triclinic Mo2O2ICl7 (P1), biaxially strained by +0.75% in the (100) plane
functional: rev-vdW-DF2
electron effective mass: 1.32 electron masses